When Al on Si's site next to C on Si's site in alpha-quartz SiO2 in P3221 (in its lowest form at each charge) is calculated with DD-r2SCAN (remark: not checked against measurements), the donor level (+/0) above E$_{v}$ is 2.15 eV, the d(E$_{T}$ − E$_{V}$)/dp, +1/0 level is 21 meV/GPa and the pressure coefficient of the energy separation from the (+1/0) level up to the CBM is 108 meV/GPa.
When the gas-phase dissociative electron attachment e⁻ + PhCF3 → Ph⁻ + CF3 (parent molecule: trifluoromethylbenzene) is calculated with CCSD(T)//ωB97X-D3(BJ) (remark: not checked against measurements), the thermodynamic threshold (T = 0 K) is 3.64 eV.
We ran PBEsol on rescaled r2SCAN geometries on Br trapped at a vacancy in Pt in Fm-3m (Br next to 12 Pt) (remark: not checked against measurements; run without spin, though r2SCAN would give the crystal moments; the small cell strains the interstitial, raising its energy) and found that its binding energy E$_{b}$ between the vacancy and the Br interstitial (zero-point vibrations omitted, positive if binding is favourable) is 5.16 eV and its zero-point-corrected vacancy binding energy E$_{bind}$ of interstitial Br (ZPE from r2SCAN, positive when binding is favorable) is 5.20 eV.
When Nb on Zr's site next to interstitial H in monoclinic ZrO2 in P21/c (charge +1, spin 1/2, about C1 symmetry, nucleus: Nb with 7 O at 2.05 to 2.21 Å and 1 H at 2.34 Å, part of the defect and with the most spin) is calculated with PBEsol on HSE06 geometries (remark: transition-metal guests' couplings missed their lab check; the orbital term is left out, and may be large), the axial part (A∥ − A$_{iso}$)/2 of the niobium-93 hyperfine tensor is -88.4 MHz.
We ran r2SCAN+rVV10 on Al_6/TiC(100) (clean surface) (lowest form found, unreacted with the surface) (remark: this method missed its lab check; a much lower form may have been missed; a larger cell may hold a lower, longer shape) and found that its energy to remove one atom from the cluster as an isolated adatom is 1.67 eV.
When an O atom (bonded to 3 In; 2.83 Å from the defect) at interstitial H (charge -1; as a hydroxyl; nearest metals Zn at 2.5 Å, Zn at 2.7 Å, In at 2.8 Å, In at 2.8 Å and In at 2.9 Å) in a-InZnO (In:Zn = 5:1) is calculated with LAK on r2SCAN geometries (remark: such values missed their lab check; a learned potential made the glass; it may ionize in a larger cell; metals trap two of the electrons, and in HSE06 such forms are almost never as stable as charge +1), the ¹⁷O NMR quadrupolar coupling parameter C_Q is 4.52 MHz.
When the Sn-Se pair ($\mathrm{Sn_{Si}}$–$\mathrm{Se_{Si}}$) in Si (in its lowest form at each charge) is calculated with DFT-HSE06, the double donor level (2+/+) above E$_{v}$ is 0.59 eV, the d(E$_{T}$ − E$_{V}$)/dp, +2/+1 level is -4 meV/GPa and the pressure coefficient of the energy separation from the (+2/+1) level up to the CBM is -14 meV/GPa.
When rocksalt MgO with 8 Mg replaced by Be in a supercell of 16 formula units (lowest arrangement found, stress-free) is calculated with DFT (LDA) (remark: not checked against measurements; the rock-salt cell is probably only metastable; the rock-salt cell is far from its ideal form), the ΔE vs. 0.5 rocksalt MgO + 0.5 wurtzite BeO is 309.2 meV per formula unit.
When the Sc-N pair ($\mathrm{Sc_{Hf}}$–$\mathrm{N_{O}}$) in HfO$_{2}$ in No. 29 (charge +1, spin 1/2, on the O site with 3 Hf at a mean 2.10 Å, about C1 symmetry, nucleus: Hf with 7 O at 2.09 to 2.29 Å, 3.08 Å from the atom with the most spin) is calculated with DFT-HSE06 (remark: the electron may be partly the host's own; the isotropic part lacks core polarization), the ¹⁷⁷Hf principal hyperfine coupling constant (smallest in magnitude) is 23.6 MHz, the intermediate-magnitude principal value of the ¹⁷⁷Hf hyperfine tensor is 23.7 MHz and the largest-magnitude principal value of the ¹⁷⁷Hf hyperfine tensor is 30.9 MHz.
When an O atom (bonded to 3 In and 1 Ga at 1.98 to 2.27 Å) in amorphous 3:1:1 indium-gallium-zinc oxide (defect-free, quenched sample 7) is calculated with LAK on r2SCAN geometries (remark: such values missed their lab check; a learned potential made the glass), the ¹⁷O NMR quadrupolar coupling parameter C_Q is 2.64 MHz.
We ran rev-vdW-DF2 on the band of the N-H stretch of NH bonded to Hf and Si (one mode per cell) at the reacting site after the step N-H* + Hf(NMe2)4 → N-Hf(NMe2)3* + HNMe2 on amorphous Si$_{3}$N$_{4}$ with 4.3 NH$_{2}$/nm² and 4.3 NH/nm² (1.2 nm² cell) (remark: one small patch, and a learned potential made the glass; the product may have lower forms) and found that its ⟨d⟩ of the stretching bonds is 1.028 angstrom.
When an ordered monolayer of the carboxylic acid C7HF5O2 (R-COOH → RCOO* + ½ H2, R = pentafluorophenyl) on bare Ta(110) substrate (3.26 molecules per nm², 2 per cell) is calculated with rev-vdW-DF2 (remark: this kind of calculation missed its lab check; such changes were mostly too negative; a carboxylate has bent over, and binds through its carbon too), the work function shift relative to the uncoated surface is 0.01 eV.
We ran DFT-PBEsol on an ordered alloy with Re on 1 of 16 Ru sites in Ru in P63/mmc (neutral Ru15Re cell of symmetry P-6m2) and found that its average lattice parameter a referred to the host unit cell is 2.696 angstrom and its c$_{avg}$ (host-cell basis) is 4.259 angstrom.
When the W-Mg pair ($\mathrm{W_{Hf}}$–$\mathrm{Mg_{Hf}}$) in HfZrO$_{4}$ in No. 7 (polar orthorhombic phase, Hf and Zr in alternate (001) planes, charge -2, spin 1, about C1 symmetry, nucleus: Zr with 7 O at 2.07 to 2.31 Å, 3.4 Å from the atom with the most spin) is calculated with PBEsol on HSE06 geometries (remark: hardly checked against measurements for such a metal; the isotropic part is numerically unsure by about 3 MHz; the isotropic part lacks core polarization), the isotropic ⁹¹Zr HFCC is -6.32 MHz.
When an O atom (neighbours In at 2.02 Å (which has 6 O), In at 2.07 Å (5 O), In at 2.14 Å (6 O)) in amorphous In-Ga oxide (In:Ga = 2:1) (defect-free, quenched sample 2, 1 eV broadening, energy scale calibrated to ZnO's measured peak) is calculated with r2SCAN with half a core hole (remark: such values missed their lab check; a learned potential made the glass), the photon energy at which the O K-edge absorption cross section first reaches 0.25 Mb is 531.39 eV, the spectral centroid E$_{c}$ of the oxygen K-edge absorption in the range 528 to 548 eV is 538.58 eV, the 1st peak energy in O K-XANES (of 3 peaks) is 532.8 eV, the absorption peak position E$_{peak}$ at the O K edge (peak 2 of 3) is 537.0 eV and the energy position of peak 3 of 3 in the O K-edge absorption spectrum is 540.3 eV.
When O interstitial migration in NiSi$_{2}$ in No. 225 is calculated with PBEsol + harmonic transition-state theory on rescaled r2SCAN geometries and vibrations (remark: not checked against measurements), the log₁₀ D (D in m²/s) at 100 °C is -16.5, the log₁₀ D (D in m²/s) at 400 °C is -12.1, the log₁₀ D (D in m²/s) at 800 °C is -10.0, the Arrhenius activation energy E$_{a}$ of diffusion at 400 °C is 0.73 eV and the log10 of the diffusion pre-exponential factor D$_{0}$ (m²/s) at 400 °C is -6.6.
When a Ca dopant on a Cd site ($\mathrm{Ca_{Cd}}$) in wurtzite CdSe in No. 186 (with the pure elements as reservoirs) is calculated with DFT-HSE06 (remark: not checked against measurements), the E$_{form}$ (E$_{F}$ at midgap) is -2.15 eV, the lowest-formation-energy charge state at midgap is 0.00 e and the formation energy at the VBM for charge state 0 is -2.15 eV.
We ran DFT-r2SCAN on a Ga atom (with a share of the trapped electrons; neighbours O at 1.94, 1.95, 2.03 and 2.05 Å; nearest metal Ga at 2.47 Å; 2.64 Å from the defect) at interstitial H (charge -1; as a hydroxyl; nearest metals Zn at 2.4 Å, Zn at 2.5 Å, Ga at 2.6 Å, Zn at 2.7 Å and Ga at 2.9 Å) in a-GaZnO (Ga:Zn = 1:1) (remark: such values missed their lab check; a learned potential made the glass; metals trap two of the electrons) and found that its ⁷¹Ga NMR quadrupolar coupling parameter C_Q is -27.2 MHz and its electric field gradient asymmetry parameter is 0.64.
When Ni migration by the vacancy mechanism in Ti2AlC in P63/mmc (on Al's site, paired with a vacancy of Al) is calculated with RPBE on r2SCAN geometries (remark: not checked against measurements), the vacancy–solute binding energy, positive for attraction is 0.17 eV.
When the formation of N(CH3)2* and NH2* from (CH3)2NNH2* on molybdenum (110) precovered with C6H6 at an areal density of 1.7 × 10¹⁴ cm⁻² (lateral cell area: 1.75 nm²) is calculated with harmonic transition-state theory on r2SCAN+rVV10//rev-vdW-DF2 (remark: the same calculation in rev-vdW-DF2 missed its lab check on clean surfaces' barriers; any barrier to entering the layer is left out; may be too fast, as any rise to the separated fragments isn't counted), the log10(reaction probability per collision from the gas) at 300 °C, site blocking by the layer ignored is 0.0.
When the decomposition of *CH$_{3}$OH to *CH$_{3}$ and *OH on PF$_{3}$-modified Rh(111) (PF$_{3}$ coverage 3.0 nm⁻²) (1.01 nm² cell) is calculated with harmonic transition-state theory on rev-vdW-DF2 (remark: this method missed its lab check on clean surfaces' barriers), the log₁₀ of the forward rate constant k$_{f}$ (s⁻¹) at 200 °C is -5.3, the log₁₀ of the forward rate constant k$_{f}$ (s⁻¹) at 300 °C is -2.0, the log₁₀ of the forward rate constant k$_{f}$ (s⁻¹) at 400 °C is 0.2, the log₁₀(k_−1/s⁻¹), reverse step, per site with θ = 1 for each reacting adsorbate, T = 300 °C is -3.7 and the log10(reaction probability per collision from the gas) at 300 °C, site blocking by the layer ignored is -12.0.
We ran a mean-field microkinetic model on rev-vdW-DF2 (worse than guessing on published processes) on thermal ALD of Ni2Al3 on Al-terminated Ni2Al3(10-11) from NiCp(NO), then Al(N(CH3)2)3, then H2 (doses: 10 Pa for 2 s then 100 Pa for 10 s then 100 Pa for 10 s, with 5 s purges) (remark: this model missed its lab check; growth from the precursor alone may be false; the model has no sink for the precursor's carbon, so any that stays limits growth; saturation is unsure, as dense layers rebuild the surface; no growth of Ni2Al3, with solid Al2O3 favoured; that may be false, as this functional puts deposition too far uphill) and found that its net Al gain per ALD cycle at a substrate temperature of 100 °C is 0.00 atoms/nm² and its net Ni gain per ALD cycle at a substrate temperature of 100 °C is 0.00 atoms/nm².
We ran HSE06 ΔSCF on r2SCAN geometries on an O atom (neighbours Ga at 1.85 Å (which has 4 O), Zn at 1.94 Å (4 O), Zn at 1.99 Å (4 O); 2.36 Å from the defect) at an O vacancy (charge +2; the missing O was bonded to 1 Ga and 2 Zn; nearest metals Zn at 2.0 Å, Zn at 2.7 Å, Ga at 2.7 Å, Zn at 2.8 Å and Zn at 3.0 Å) in a-GaZnO (Ga:Zn = 1:5) (remark: not checked against measurements; a learned potential made the glass; includes a lasting rearrangement of the glass; without the cell's charged background, about 0.2 eV higher per unit of positive charge) and found that its O 1s core-level binding energy shift relative to the O average in the defect-free film is 0.05 eV.
When a free-standing [110] NW (diameter 1.71 nm) of TiAl in No. 123 (indices of the four-atom cell, 40 atoms per repeat, as Al20Ti20, 300 K, current along the wire) is calculated with DFT-r2SCAN (remark: not checked against measurements; magnetic here, unlike the bulk, perhaps spuriously), the ballistic conductance at -0.2 eV relative to the Fermi level is 14.0 G₀, the ballistic conductance at -0.1 eV relative to the Fermi level is 13.3 G₀, the ballistic conductance at +0.1 eV relative to the Fermi level is 10.8 G₀ and the ballistic conductance at +0.2 eV relative to the Fermi level is 11.5 G₀.